Calculated properties

Compound & Space group & Functional & ΔEf [eV/atom] \\
\hline
LaGaTe2 (lanthanum gallium telluride) & Cmcm & r2SCAN+rVV10 & -1.23 \\
Rb2PtS2 (rubidium platinum sulfide) & Immm & r2SCAN+rVV10 & -1.11 \\
Cs2HgTe (cesium mercury telluride) & Fm-3m & r2SCAN+rVV10 & -0.94 \\
In2SnSe (indium tin selenide) & I-42d & HSEsol & -0.26 \\
Y4PdCd intermetallic & F-43m & r2SCAN meta-GGA & -0.47 \\
Rh6ScSiP3 & P-6 & r2SCAN meta-GGA & -0.99 \\
AlRuO4 (aluminum ruthenium oxide) & P21/c & r2SCAN meta-GGA & -1.98 \\
Er2Cu2In intermetallic & P4/mbm & r2SCAN meta-GGA & -0.46 \\
Ag2GeO3 (silver metagermanate) & Cmc21 & r2SCAN meta-GGA & -0.94 \\
Hf3GeC2 & P63/mmc & r2SCAN meta-GGA & -0.98 \\
CuPN2 & I-42d & r2SCANh & -0.32 \\
tetragonal double perovskite GaSr2SbO6 & - & r2SCAN+U & -2.56 \\